formula, symmetry, theory, result
CoCrIr₃, No. 2, DFT-r2SCAN, resistivity times mean free path along worst axis 25.1 ×10⁻¹⁶ Ω m²
FeNi3, P4/mmm, DFT-r2SCAN, resistivity times mean free path along worst axis 9.13 ×10⁻¹⁶ Ω m²; spin polarisation of current 44 %
V12NiPt3, Pmmm, DFT-r2SCAN, resistivity times mean free path along worst axis 21.0 ×10⁻¹⁶ Ω m²
RuIrGe2, Pmc21, DFT-r2SCAN, resistivity times mean free path along worst axis 37.2 ×10⁻¹⁶ Ω m²
CoNiSb, No. 129, DFT-r2SCAN, resistivity times mean free path along worst axis 27.1 ×10⁻¹⁶ Ω m²
Au₂CaGa₂, No. 129, DFT-r2SCAN, resistivity times mean free path along worst axis 41.8 ×10⁻¹⁶ Ω m²
As₂CoMn, No. 58, DFT-r2SCAN, resistivity times mean free path along worst axis 14.2 ×10⁻¹⁶ Ω m²; spin polarisation of current 71 %
AgAu₄BaSn₂, No. 166, DFT-r2SCAN, resistivity times mean free path along worst axis 186 ×10⁻¹⁶ Ω m²
MgTa2Pt9, P4/mmm, DFT-r2SCAN, resistivity times mean free path along worst axis 85.8 ×10⁻¹⁶ Ω m²
Al₃C₃Nb₂Sc₄, No. 15, DFT-r2SCAN, resistivity times mean free path along worst axis 64.0 ×10⁻¹⁶ Ω m²
GaGe₂Ru₃Sc₃, No. 189, DFT-r2SCAN, resistivity times mean free path along worst axis 81.7 ×10⁻¹⁶ Ω m²
Ca₂Ga₁₂Pd, No. 123, DFT-r2SCAN, resistivity times mean free path along worst axis 76.0 ×10⁻¹⁶ Ω m²
Ag₅Al₂Au₄, No. 10, DFT-r2SCAN, resistivity times mean free path along worst axis 18.6 ×10⁻¹⁶ Ω m²
CGa₂Mn₂Y, No. 123, DFT-r2SCAN, resistivity times mean free path along worst axis 26.0 ×10⁻¹⁶ Ω m²
Al₃Ca₂GaIr₂, No. 8, DFT-r2SCAN, resistivity times mean free path along worst axis 46.7 ×10⁻¹⁶ Ω m²
AgIn₇Mg₄, No. 12, DFT-r2SCAN, resistivity times mean free path along worst axis 13.2 ×10⁻¹⁶ Ω m²